Simulation summary

The (100) surface of tetragonal As2 Mn1 Pd1 Sr1 (I-4m2) (8.3 Å thin film) was studied in GGA-PBEsol, where its work function equals 4.00 eV.
Within HISS+SOC, the (100) surface of orthorhombic Ag1 Al2 Si1 Sr1 (Imm2) (8.4 Å thin film) is found to have a work function of 3.74 eV.
The (110) surface of tetragonal Ag1 Al3 Y4 (P4/mmm) (5.0 Å thin film) was studied in r2SCAN+SOC, where its work function equals 3.09 eV.
The (100) surface of tetragonal Fe1 Si2 Zr2 (P4/mbm) (9.2 Å thin film) was studied in HSE06, where its work function equals 3.62 eV.
The (100) surface of U2Co2Al (P4/mbm) (3.5 Å film) was studied in r²SCAN (remark: doubtful), where its work function equals 2.78 eV.
An atomically thin sheet of monoclinic ordered PtS0.5Se0.75Te0.75 (Cm) (N = 2 layers) was studied in rVV10 (remark: doubtful), where its work function equals 4.42 eV.
A (110) surface slab of Ag1 Au1 Ca1 Sr1 (approx. thickness 8 Å, Hg instead of the outermost Ag) was studied in HISS, where its work function equals 2.85 eV.
The (10-10) surface of VMoSi (P-62m) (23.0 Å film) was studied in r²SCAN, where its work function equals 4.58 eV.
Cl substituting for S in a sheet of ZrS2 (1 in 24) was studied in HSE06, where its work function equals 5.23 eV.
A (001) film of AuCuIn (about 14 Å thick (on the ordered crystal's own axes)) was studied in HISS, where its work function equals 4.35 eV.
The (110) surface of VPt (P4/mmm) (9.4 Å film) was studied in WC, where its work function equals 4.75 eV.
Within r2SCAN+D3(BJ), an atomically thin sheet of orthorhombic Mo1 Se4 Ta1 (Pmma) (1-layer-thick film) is found to have a work function of 5.60 eV.
The (11-20) surface of LaAu2In (P63/mmc) (12.0 Å film) was studied in AM05, where its work function equals 3.44 eV.
The (11-20) surface of hexagonal Au1 Hf4 N2 Sn1 (P-6m2) (4.8 Å thin film) was studied in optPBE-vdW, where its work function equals 3.77 eV.
Within r2SCAN+SOC, the (100) surface of tetragonal Nb2 Si2 W1 (P4/mbm) (13.1 Å thin film) is found to have a work function of 4.43 eV.
Within r2SCAN+SOC, the (110) surface of cubic Au1 Mg1 Pd1 Y1 (F-43m) (7.2 Å thin film) is found to have a work function of 3.47 eV.
Within HSE06, the (100) surface of tetragonal Pd2 Y1 Zn4 (P42/mnm) (11.0 Å thin film) is found to have a work function of 4.02 eV.
The (110) surface of tetragonal Ag1 Cu1 In8 Ni2 (P422) (13.9 Å thin film) was studied in r²SCAN, where its work function equals 4.52 eV.
The (001) surface of tetragonal Pt2 Th1 (I4/mmm) (14.3 Å thin film) was studied in r²SCAN, where its work function equals 3.62 eV.
Within rev-vdW-DF2, the (11-20) surface of rhombohedral Ag2 Cu4 Pt1 (R3m) (5.4 Å thin film) is found to have a work function of 4.76 eV.
Within SOGGA, the (001) surface of orthorhombic Au1 La1 Pd2 (Pmma) (20.5 Å thin film) is found to have a work function of 3.80 eV.
Within GGA-PBEsol, the (001) surface of MgPd2Ag6 (C2/m) (18.0 Å film) is found to have a work function of 4.51 eV.
The (010) surface of orthorhombic Ag1 Cu1 Ni1 Sn1 (Ama2) (8.9 Å thin film) was studied in HSEsol, where its work function equals 4.49 eV.
The (101) surface of Ba2Cu3BiO6 (P4/mmm) (11.0 Å film) was studied in GGA-PBEsol, where its work function equals 3.50 eV.